Simulation summary

hybrid DFT (HSE06) run on SiO2-on-Si(001) system compressed by 1.5% along both in-plane axes, Si atom (bonded to 1 O at 1.59 Å and 2 Si at 2.29 to 2.30 Å; 0.0 Å from the defect's centre; 1.0 Å into the Si from the interface) at a Si dangling bond (backed by two Si and one O) (charge +1; 1.0 Å into the Si from the interface) in a stack (remark: one small model of the interface) finished: IAO atomic charge of silicon in the electronic ground state = 0.90 e
HSE06+rVV10 on r²SCAN+rVV10 geometries run on one Ti atom on free-standing monolayer h-BN with a single B vacancy, at 4% biaxial tension, where it lands, in a periodic sheet of 71 atoms finished: highest occupied level relative to vacuum on the atom side = -4.66 eV, absolute LUMO level on the vacuum scale, atom side = -1.62 eV
hybrid DFT (HSE06) run on Cl on S's site beside a vacancy of S across the layer in free-standing monolayer 2H-WS2 (remark: not checked against measurements) finished: E_b (energy released on pairing) for neutral defects = 0.65 eV
r²SCAN+rVV10//rev-vdW-DF2 run on *C6H6 + *O → *cyclo[CCHCHCHCHCH] + *OH on the (10-11) facet of Ru (remark: the same calculation in rev-vdW-DF2 missed its lab check) finished: energy barrier measured from the isolated adsorbed reactants = 1.58 eV
LAK on r²SCAN geometries run on amorphous In-Zn-O with In:Zn = 1:3, O atom (bonded to 1 In and 3 Zn; 3.32 Å from the defect) at interstitial H (charge -1; as a hydroxyl; nearest metals Zn at 2.2 Å, Zn at 2.4 Å, Zn at 2.4 Å, In at 2.6 Å and Zn at 2.7 Å) (remark: such values missed their lab check; a learned potential made the glass; it may ionize in a larger cell; metals trap two of the electrons, and in HSE06 such forms are almost never as stable as charge +1; includes a lasting rearrangement of the glass) finished: oxygen-17 quadrupolar coupling C_Q = 2.06 MHz
HSE06 on r²SCAN geometries run on melt-quenched amorphous InGaZnO4 (quench rate 3 K/ps), O atom (bonded to 2 Ga and 2 Zn; 3.01 Å from the defect) at interstitial H (charge +1; as a hydroxyl; nearest metals Zn at 2.4 Å, Zn at 2.5 Å, In at 2.7 Å, Ga at 2.7 Å and Zn at 2.8 Å) (remark: such values missed their lab check; a learned potential made the glass; includes a lasting rearrangement of the glass) finished: oxygen-17 quadrupolar coupling C_Q = -3.03 MHz
optB88-vdW//rev-vdW-DF2 run on the reaction CH2CC* → CHCC* + H* on Si-terminated NbSi2(10-12) (remark: the same calculation in rev-vdW-DF2 missed its lab check) finished: activation energy (E_a) relative to the adsorbed reactant state = 0.87 eV
r²SCAN + Kubo-Greenwood on PBEsol geometries run on Ir [Fm-3m], silicon atoms randomly occupying iridium lattice sites, 2.9 defects per 100 lattice sites, static lattice, directionally averaged (remark: not checked against measurements) finished: residual (zero-temperature) resistivity = 12.1 μΩ·cm, concentration-normalised residual resistivity of the defects = 4.2 μΩ cm per % of sites